Simulation summary

Crystal  System  Method  Remark  Result
NH$_{2}$/a-Ta$_{2}$O$_{5}$ with 4.7 surface OH groups per nm²  coverage 0.79 per nm², reacted: NH4 (with H2 from the surface, unbound)  HSE06-D3//r2SCAN+rVV10  not checked against measurements; one small patch, and a learned potential made the glass; the surface is metastable, as it has a lower form; other products may be lower  reactive adsorption energy from the gas (negative if exothermic) -0.81 eV
hydroxylated monoclinic HfO2(001), with 7.6 bridging OH per nm²  N atom (bonded to 2 C and Hf, and to Hf of the surface; one of 2 alike) of intact adsorbed Hf(NMe2)4, coverage 0.95 per nm²  PBEsol ΔSCF on r2SCAN+rVV10 geometries  its lab check passed, but had no case like this; at best metastable, as a reacted form is lower  core-level N 1s binding energy (from the vacuum level of the adsorbate-free surface, calibrated to one measured line) 402.80 eV
the aqueous reaction H2O + Si(OH)3(Ge(GeH3)3) → Si(OH)4 + GeH(GeH3)3  undissociated molecules at 1 mol/L in pure water, no explicit solvent  LC-ωPBE-D3(BJ)/SMD//B3LYP-D4  checked against only a few measurements  Gibbs energy of reaction at 25 °C -88.9 kJ/mol
a-In–Ga–Zn–O with cation ratio In:Ga:Zn = 10:1:1  Ga atom (with a share of the trapped electrons; neighbours O at 1.89, 1.94, 1.98 and 2.06 Å; nearest metal In at 2.71 Å; 2.72 Å from the defect) at an O vacancy holding one H (charge -1; as H on metal; the missing O was bonded to 4 In; nearest metals In at 2.0 Å, In at 2.5 Å, In at 2.5 Å, Ga at 2.7 Å and In at 3.2 Å)  LAK on r2SCAN geometries  such values missed their lab check; a learned potential made the glass; it may ionize in a larger cell; metals trap two of the electrons, and in HSE06 such forms are almost never as stable as charge +1; includes a lasting rearrangement of the glass  quadrupole coupling C_Q of ⁷¹Ga 13.9 MHz; field-gradient asymmetry η 0.39